MgLa3O (Pm-3m)
functional: vdW-DF2
DOS within ~0.4 eV of E_F: 0.931 states/eV per atom

Ga2Al3N2P3 (P1), neutral Ga vacancy (next to 3 N and 1 P), 30-atom cell
functional: r²SCAN
remark: doubtful: the moment doesn't fit the electron count, so bands are partly filled on this k-mesh
net μ_spin per cell: 1.828 Bohr magnetons
maximum site-projected spin moment: 0.337 Bohr magnetons

CoCu2O2Se2Sr2 (No. 139), (100) surface plane, thickness t = 5.8 Å
functional: r²SCAN
remark: doubtful: it includes the strain energy of another functional's geometry
γ_surf: 0.8 J/m^2

CdMg6Pt8Zn (No. 65)
functional: MACE-MPA-0 (machine-learned potential)
polycrystalline transverse sound velocity: 2.178 km/s
θ_D^el: 288.2 K

Nb3O8Ta (No. 71), (001) surface plane, thickness t = 10.5 Å
functional: GGA-PBEsol
work function Φ: 3.8 eV

Sc6IrTe2 (P31m), Se substituting for Te, 1 in 12
functional: r²SCAN
unit-cell parameter a: 7.724 Å
c lattice constant: 3.841 Å
mean dopant–neighbour distance over the 9 closest atoms: 2.982 Å
per-atom volume change ΔV/V_0: -0.320 %

Mn5Si3-type Nb5Si3
functional: optPBE-vdW
remark: doubtful: the average over energy may be far from the value at the Fermi level itself, and can even change the other way
DOS within ~0.4 eV of E_F: 0.721 states/eV per atom

Ge2In3La3Ni (No. 189), (10-10) surface plane, thickness t = 19.4 Å
functional: optPBE-vdW
DOS within ~0.2 eV of E_F: 0.566 states/eV per atom

CaSn4O9 (C2)
functional: r²SCAN
m_h* (harmonic average over directions): 4.108 m_e

VCo3 (Pm-3m), Pt substituting for V, 1 in 8
functional: rev-vdW-DF2
DOS within ~0.4 eV of E_F: 1.195 states/eV per atom

MoMnIrSi (F-43m), (110) surface, 8.4 Å film
functional: r²SCAN
remark: doubtful
magnetic moment per atom: 0.5 μB per atom

CoPtPdCu (P4mm), Fe substituting for Co, 1 in 8
functional: r²SCAN
unit-cell parameter a: 2.735 Å
c lattice constant: 7.143 Å
mean dopant–neighbour distance over the 12 closest atoms: 2.662 Å
per-atom volume change ΔV/V_0: 0.431 %

Al2B2P3As (P3m1)
functional: GGA-PBEsol
θ_D^el: 544.5 K

CdMg2Se4Te2Zn3 (No. 8)
functional: r²SCAN
m_h* (harmonic average over directions): 0.386 m_e
mixing enthalpy with respect to Cmc21 MgZn2Se2Te and Cmc21 MgCd2Se2Te: 11.95 meV per atom

AlGa3N2P2 (No. 160), C substitutional on N (next to 4 Ga), dopant: C, 25%
functional: HISS
DOS within ~0.4 eV of E_F: 0.114 states/eV per atom

V6CrOs3Ru2 (Immm)
functional: PBEsol+DMFT
largest long-lived d-shell local moment in the paramagnetic state: 0.231 Bohr magnetons
max. d-shell μ_inst: 1.889 Bohr magnetons
m*/m_band: 1.250

MgCu2O4 (Imma), neutral Li interstitial, 28-atom cell, from the pure elements
functional: SevenNet-l3i5 (machine-learned potential)
formation enthalpy: -3.3 eV

In5Sr (No. 65), (100) surface plane, thickness t = 4.7 Å
functional: GGA-PBEsol
remark: doubtful
DOS within ~0.2 eV of E_F: 0.602 states/eV per atom

CuIr2Si3Sr2 (No. 38), (010) surface plane, thickness t = 10.5 Å
functional: GGA-PBEsol
DOS within ~0.2 eV of E_F: 0.581 states/eV per atom

orthorhombic Ni2Si, Pt substitutional on Ni (site 1 of 2), 1/16 substitution
functional: GGA-PBEsol
energy of substitution: 0.1 eV

Rb2UO4 (I4/mmm), (100) surface, 10.8 Å film
functional: PET-OMat-S (machine-learned potential)
γ_surf: 0.5 J/m^2

wolframite-type O4ScTa
functional: HSE
mean bond length at the Sc site for 8-fold coordination: 2.396 Å

C3LuSc3 (No. 9)
functional: HSE
polycrystalline transverse sound velocity: 3.326 km/s
θ_D^el: 456.9 K

BaPdZnAl (R3m), (11-20) surface, 10.9 Å film
functional: TASK
work function Φ: 2.2 eV